Computed values

Calculations on Sc- and Cl-doped o-ZrO<sub>2</sub> (Pca2₁), Sc on 6.25% of cation sites and Cl on 3.12% of anion sites (fully relaxed, single Zr<sub>30</sub>Sc<sub>2</sub>O<sub>62</sub>Cl<sub>2</sub> SQS) with r2SCAN+rVV10 yield a mean Born effective charge of Sc of 3.94 e, a mean Born effective charge of Zr of 5.36 e, a mean Born effective charge of O of -2.68 e and a mean Born effective charge of Cl of -1.18 e.